1. Mg₃SnO₄ (space group #8): DFT-PBEsol E_f -2.29 eV/atom
2. Ge₂Si₃ (space group #160): DFT-PBE E_f 0.02 eV/atom
3. GdTlO2 (space group Pnma): PBE+U E_f -2.50 eV/atom
4. La₂In₂N₃F₃ (space group #6): DFT (r2SCAN) E_f -1.94 eV/atom
5. LiAuPbAl (space group #216): PET-OMat-S (machine-learned potential) E_f -0.04 eV/atom
6. hP12-WB2 (space group P63/mmc): DFT (r2SCAN) (remark: doubtful: it includes the strain energy of another functional's geometry) E_f -0.33 eV/atom
7. TiMoAl2 (space group P4/mmm): PET-OMat-S (machine-learned potential) E_f -0.22 eV/atom
8. RhCu (space group #166): MACE-MPA-0 (machine-learned potential) E_f 0.06 eV/atom
9. BeAg₄O₆ (space group #166): DFT-PBEsol (remark: doubtful: it includes the strain energy of another functional's geometry) E_f -0.41 eV/atom
10. Pb4SSe2Te (space group Pm): SevenNet-0 (machine-learned potential) (remark: doubtful: it includes the strain energy of another functional's geometry) E_f -0.51 eV/atom
11. VW3Ge4Si4 (space group Imm2): MACE-MPA-0 (machine-learned potential) E_f -0.19 eV/atom
12. DyNiGa3 (space group Cmcm): DFT-PBE E_f -0.57 eV/atom
13. MnSi (space group #194): DFT-PBE E_f 0.24 eV/atom; vs experiment: MnSi (P213): formation enthalpy -14.48 kcal/mol (298 K)
14. W2V2S5Te3 (space group Cm): r²SCAN+D3(BJ) E_f -0.70 eV/atom
15. calcite-type TiBO₃ (space group #167): DFT-PBEsol E_f -2.68 eV/atom
16. Fe4Co3Pt (space group P4/mmm): MACE-MPA-0 (machine-learned potential) E_f -0.06 eV/atom
17. Ba₂SrCr₂O₇ (space group #139): PBE+U E_f -2.66 eV/atom
18. Sc2In3AlN6 (space group Fmmm), Fmmm order with 67% unlike pairs: DFT-PBE E_f -0.56 eV/atom
19. SrMn₂Ta₂O₉ (space group #36): PBE+U E_f -2.86 eV/atom
20. Pb₂HfTiO₆ (space group #160): DFT-PBEsol E_f -2.51 eV/atom
21. Hf3Ti5N8 (space group P2/m): r²SCAN+rVV10 (remark: doubtful: it includes the strain energy of another functional's geometry) E_f -2.05 eV/atom
22. Ge₂BiSbTe₅ (space group #1), ordered, space group P1, 33% unlike pairs: LAK (remark: doubtful: it includes the strain energy of another functional's geometry) E_f 0.01 eV/atom
23. Sr₂ZrSnO₆ (space group #99): revTPSS (remark: doubtful: it includes the strain energy of another functional's geometry) E_f -2.82 eV/atom
24. β-CuAlO₂: PW91 (remark: doubtful: it includes the strain energy of another functional's geometry) E_f -1.90 eV/atom
25. In₃B₂PSb₄ (space group #160): MACE-MPA-0 (machine-learned potential) E_f 0.25 eV/atom
26. Zr₅HfN₆ (space group #47): revPBE (remark: doubtful: it includes the strain energy of another functional's geometry) E_f -1.78 eV/atom
27. AlB₂N₃ (space group #38): DFT (LDA) (remark: doubtful: it includes the strain energy of another functional's geometry) E_f -1.22 eV/atom
28. CoFe (space group #221): DFT (r2SCAN) E_f -0.23 eV/atom
29. Ba₃ZrHf₂O₉ (space group #123): LAK (remark: doubtful: it includes the strain energy of another functional's geometry) E_f -3.73 eV/atom
30. InY3Al2N6 (space group P3m1): SevenNet-0 (machine-learned potential) E_f -1.06 eV/atom
31. TiC₃O₈ (space group #65): MACE-MPA-0 (machine-learned potential) (remark: doubtful: it relaxed to a cell whose proportions differ from the given one's by over 8%) E_f -0.41 eV/atom
32. CdSiO3 (space group C2/m): SevenNet-l3i5 (machine-learned potential) E_f -1.87 eV/atom; vs experiment: CdSiO3 (phase not stated): formation enthalpy -271.06 kcal/mol (298 K)